Computed values

Calculations on Ti2FeCoAl8 (space group I4/mmm) (on the lattice of Mn2FeCoAl8) with GGA-PBEsol yield a magnetization M of 0.05 Bohr magnetons per atom.
With r2SCAN+D3(BJ), we obtain for AuCuBaF6 (space group C2, monoclinic) a magnetization M of 0.00 Bohr magnetons per atom.
With WC, we obtain for Zr2FeZn3 (space group R-3m) a magnetization M of 0.00 Bohr magnetons per atom.
With HISS, we obtain for AlCe3N (space group Pm-3m, cubic) a magnetization M of 0.64 Bohr magnetons per atom.
With HSEsol, we obtain for Ag8Re (space group I4/mmm, tetragonal) (at the lattice parameters of RePt8) a magnetization M of 0.34 Bohr magnetons per atom.
With r2SCAN meta-GGA, we obtain for Ni3PtO6 (space group R3, rhombohedral) (biaxial ε∥ = +3%, (0001) plane) a magnetization M of 0.00 Bohr magnetons per atom.
With mBEEF, we obtain for MnFeCaGe2 (space group I-4m2, tetragonal) a magnetization M of 1.17 Bohr magnetons per atom.
Calculations on Gd2CN2O2 (space group P-3m1, trigonal) with r2SCAN meta-GGA yield a magnetization M of 2.00 Bohr magnetons per atom.
With GGA-PBEsol, we obtain for SrIrF6 (space group R-3) a magnetization M of 0.12 Bohr magnetons per atom.
Calculations on ScRuCo2C (space group P4/mmm) (+2% biaxial strain in the (001) plane, other dimensions held) with r2SCAN meta-GGA yield a magnetization M of 0.36 Bohr magnetons per atom.
With LAK, we obtain for CoLi3O4 (space group Cmmm, orthorhombic) (at the lattice parameters of Li3IrO4) a magnetization M of 0.25 Bohr magnetons per atom.
With WC, we obtain for IrZnF6 (space group R-3, rhombohedral) a magnetization M of 0.12 Bohr magnetons per atom.